DFT results

MgCdSe2 (space group P-4m2, No. 115) by PET-MAD-S 1.6 (machine-learned potential) -> energy of mixing from CdSe and MgSe in the F-43m structure 1.741 meV/atom